Simulation summary

| Compound | Symmetry | Method | E_form [eV per atom] |
|---|---|---|---|
| Th2C | R-3m | r2SCAN+D4 | -0.27 |
| NbYBa2O6 | #225 | r2SCAN | -3.40 |
| Hf3N4 | #12 | r2SCAN | -1.90 |
| PdNiTe2Se2 | #6 | r2SCAN+rVV10 | -0.31 |
| GaMoO2 | P2/c | r2SCAN | -1.44 |
| Os2ThP2 | #15 | r2SCAN | -0.74 |
| Mo5O12 | #167 | r2SCAN+U | -1.98 |
| Be2SnSiP4 | I-4 | r2SCAN | -0.36 |
| Th2SrNa2N4 | #166 | r2SCAN+rVV10 | -1.21 |
| PdMgEr | #189 | r2SCAN | -0.71 |
| Hg2Ag3Sc | #123 | r2SCAN | -0.15 |
| GaKBr4 | #161 | r2SCAN+rVV10 | -1.35 |
| Zn9O9HF | #1 | HSE06+D3 | -1.54 |
| NiNa2TeO6 | #148 | r2SCAN+rVV10 | -1.46 |
| CdZnTe2 | P-4m2 | r2SCAN+rVV10 | -0.51 |
| CuPt4 | #164 | r2SCAN | -0.05 |